Simulation summary

When an oxygen divacancy in hexagonal lanthana (P-3m1) (charge -2, spin 1, on the O site with 6 La at a mean 2.73 Å and the O site with 4 La at a mean 2.39 Å, about Cs symmetry, nucleus: La with 7 O at 2.32 to 2.74 Å, 6.64 Å from the atom with the most spin, mean of 2 alike) is calculated with r²SCAN on HSE06 geometries (remark: hardly checked against measurements for such a metal; the orbital term is left out, and may be large; the isotropic part lacks core polarization), the ¹³⁹La Fermi contact hyperfine coupling is 9.10 MHz and the lanthanum-139 axial hyperfine parameter b (with A∥ = a + 2b) is -0.17 MHz.